compound & space group & system & method & remark & calculated band gap [eV] & observed \\
\hline
rutile SnO$_{2}$ & P4$_{2}$/mnm, no. 136 & (001) in-plane biaxial strain of +2% & DFT (PBEsol) & doubtful & 0.8 & SnO2 (P42/mnm): band gap 3.7 eV (n-type) \\
SrPbHf2S6 & Amm2 & - & DFT (PBEsol) & - & 1.0 & - \\
TiMoCN & R3m & - & TPSS & - & 0.0 & - \\
cubic Mo3 Nb1 & Pm-3m, no. 221 & - & DFT (PBEsol) & - & 0.0 & - \\
In2Ga2SeTe3 & Fmm2 & - & DFT (r2SCAN) & - & 0.0 & - \\
monoclinic C1 Ge1 Si1 Sn1 & Cm, no. 8 & (001) in-plane biaxial strain of +3% & PBE+D3(BJ) & - & 0.0 & - \\
monoclinic Al7 Cu1 & C2/m, no. 12 & at 3 gigapascals & DFT (PBE) & - & 0.0 & - \\
CdCr2O4 & Fd-3m & on the lattice of CoCr2O4 & DFT (PBE) & - & 0.7 & - \\
rhombohedral Ga1 Mg1 O4 Sc1 & R3m, no. 160 & - & DFT (PBEsol) & - & 3.2 & - \\
trigonal Ag2 Co5 Cu1 & P3m1, no. 156 & - & DFT (r2SCAN) & - & 0.0 & - \\
monoclinic Si & C2/m, no. 12 & uniaxial [100] strain of +3.6% & GW (G₀W₀@PBE) & - & 0.8 & unstrained Si (diamond-type): band gap 1.1 eV (indirect) \\
CdO & - & sheet, -1.2% biaxial strain in its plane & DFT (LDA) & - & 0.0 & - \\
In3AlN4 & Pm & on the lattice of In3GaN4 & revTPSS & - & 0.2 & - \\
orthorhombic Hf1 O4 Ti1 & P2$_{1}$2$_{1}$2, no. 18 & - & DFT (PBEsol) & - & 2.7 & Hf1 O4 Ti1 (orthorhombic, Pbcn): optical gap 3.42 eV (nanostructure, nanocrystalline sputtered film, allowed indirect transition, optical transmission) \\
orthorhombic O4 Sn3 Zn1 & Fmm2, no. 42 & - & LDA+U & - & 1.2 & - \\
zinc-blende ZnS & F-43m, no. 216 & - & GW (G₀W₀@PBE) & - & 3.3 & band gap 3.68 eV (zincblende, 300 K) \\
alpha-cristobalite-like CO$_{2}$ & - & at 4 gigapascals & GW (G₀W₀@PBE) & - & 9.6 & - \\
rhombohedral Al2 Te3 & R3, no. 146 & - & GLLB-SC & - & 1.7 & Al2 Te3 (phase not stated): band gap 2.4 eV \\
trigonal C2 Ge2 Si3 Ta1 & P3m1, no. 156 & at 6 gigapascals & DFT (LDA) & - & 0.0 & - \\
rhombohedral Li2 Nb1 O6 Ta1 & R-3, no. 148 & (10-10) in-plane biaxial strain of +1% & HSE06@PBE & - & 4.7 & - \\
cubic Ag3 Li4 Na1 S4 & P-43m, no. 215 & - & hybrid DFT (HSE06) & - & 2.1 & - \\
Br3 Cl1 Fe1 Mg1 & - & freestanding sheet & DFT (r2SCAN) & - & 0.5 & - \\
cubic La1 O6 Ti2 Y1 & Fm-3m, no. 225 & - & DFT (PBE) & - & 0.0 & - \\
PdPtSe2S2 & - & sheet, +2.25% uniaxial strain along a shortest lattice vector, other dimensions held & DFT (PBEsol) & - & 1.1 & - \\